| crystal | symmetry | system | functional | remark | result |
|---|---|---|---|---|---|
| Sb4Se3 | R-3m, rhombohedral | under uniaxial strain of +2% in the [1-100] direction | rVV10 | without LO-TO splitting | top zone-centre optical mode 178 cm^-1 |
| InAl2P2As | I-4m2 | -4.5% biaxial strain in the (110) plane | MACE-MPA-0 (machine-learned potential) | - | cell volume per atom 22.5 Å^3/atom |